Calculated properties

We ran DFT-r2SCAN on Co₂₁Ga₂B₆ [Fm3̄m] and found that its ρ is 8.53 g/cc, its E_compound − E_competing phases is 33 meV per atom, its atomization energy per atom is 5.01 eV/atom and its DOS at the Fermi level is 0.89 per eV per atom.
We ran r²SCAN+rVV10 on Gd₂Os [P3̄m1] and found that its ρ is 9.93 g/cc, its E_compound − E_competing phases is 298 meV per atom, its atomization energy per atom is 5.60 eV/atom and its DOS at the Fermi level is 0.34 per eV per atom.